Formula & Symmetry & Method & Remark & Calculated largest gap near E$_{F}$ [eV] & Calculated HOMO-LUMO gap [eV] & max. atomic spin moment m$_{s}$ [Bohr magnetons] \\
\hline
MnBi$_{2}$GeS$_{6}$ & R3 & HSE06 & not the ground state; doubtful: the moment doesn't fit the electron count, so bands are partly filled on this k-mesh & 0.342 & 0.000 & 3.904 \\